Simulation summary

CuAu-ordered In₀.₅Al₀.₅As was studied in r²SCAN+rVV10, where its cv at 298 K equals 0.313 J/(g K). CuTa₂O₆ (space group P-1) was studied in r2SCAN, where its cv at 298 K equals 0.321 J/(g K). NaNi(SO4)F·2H2O (space group P21/m) was studied in r²SCAN+U, where its cv at 298 K equals 0.886 J/(g K). Within r²SCAN+U, BaFe(BO3)2 (space group P-1) is found to have a cv at 298 K of 0.532 J/(g K). Within r²SCAN+rVV10, Tl₂SiS₃ (space group P-1) is found to have a cv at 298 K of 0.252 J/(g K). Within r2SCAN, Ca₃ScRhO₆ (space group R-3c) is found to have a cv at 298 K of 0.600 J/(g K). Within r2SCAN, BaHf₄(PO₄)₆ (space group R-3) is found to have a cv at 298 K of 0.405 J/(g K). Within r2SCAN, Na₅Er₄Si₄O₁₆F (space group I-4) is found to have a cv at 298 K of 0.471 J/(g K). Cu2ZnGeSe4 (space group I-4) was studied in r2SCAN, where its cv at 298 K equals 0.326 J/(g K). Within r²SCAN+U, ZnMn₂O₄ (space group I4₁/amd) is found to have a cv at 298 K of 0.555 J/(g K). Within r2SCAN, Ga₂SeS₂ (space group Cc) is found to have a cv at 298 K of 0.400 J/(g K). Li₂SrSnS₄ (space group I-42m) was studied in r2SCAN, where its cv at 298 K equals 0.514 J/(g K).